DFT results

- Ba2ZrHfO6 in Fm-3m: r2SCAN meta-GGA (remark: doubtful) hole mass (harmonic mean over directions) 1.259 m_e
- Ag3Cu4Al3 in P3m1, (0001) biaxial strain, ε = +4.5%: PBE+SOC computed band gap 0.00 eV
- TaGaP in P-62m, +0.5% [0001] uniaxial strain: GGA-PBEsol mean transverse strain -0.158 %
- ordered Mg0.5Zn0.5O in C2/c: r2SCANh (remark: doubtful: it includes the strain energy of another functional's geometry) energy relative to the C2/m order 0.002 meV/atom
- Ba4CaO5 in I4/mmm, +1.6% biaxial strain in the (100) plane: rigid-ion Morse (force field) energy relative to the unstrained cell 3.368 meV/atom, mean in-plane stress, positive in tension 1.697 GPa
- LaB12Sn in P4/mmm: MACE-MPA-0 (machine-learned potential) energy of formation -0.22 eV per atom
- Zr2VCN2 in P-3m1, with the lattice vectors of Ti2VCN2: DFT-LDA (remark: doubtful) computed band gap 0.00 eV
- marcasite-type FeP2 in Pnnm: r2SCAN meta-GGA volume 12.6 Å³ per atom